Computed values

- dissociation of adsorbed SiBr2Cl into SiBrCl* and Br* on Si-terminated t-MoSi2(112) (tetragonal): optB88-vdW//rev-vdW-DF2 (remark: the same calculation in rev-vdW-DF2 missed its lab check) activation barrier relative to the adsorbed reactant 0.23 eV